Calculated properties

## C2H5OH(ads) on clean W(110), undissociated, 0.88 molecules/nm²
RPA@PBEsol//r2SCAN+rVV10 results
remark: not checked against measurements
adsorption energy, negative when adsorption is favourable: -0.85 eV

## oxidative attack of aqueous HO₂⁻ on the Ge–Si bond of the Ge(SiH₃)₂(OH)–SiH₃ cluster model of SiGe, multistep oxidation in 1 M etchant with 3 extra explicit solvent waters
r2SCAN-D4/SMD//B3LYP-D4 results
remark: this method missed its lab check
Gibbs free energy of association of the separated reactants into the reactant complex at 25 °C: 0.5 kJ/mol
free energy of the Si–O bond-forming transition state TS1 relative to the isolated reactants at 25 °C: 21.3 kJ/mol
free energy of INT1 (bond still intact) relative to isolated reactants at 25 °C: 0.6 kJ/mol
ΔG‡(TS2) with respect to the separated reactants for Ge–Si bond scission at 25 °C: 11.2 kJ/mol
G(INT2) − G(separated reactants) at 25 °C (bond cleaved, no new bond in its place): -2.4 kJ/mol
Gibbs energy of the third transition state relative to the separated reactants (Ge-O forms and O-O breaks, 25 °C): 3.4 kJ/mol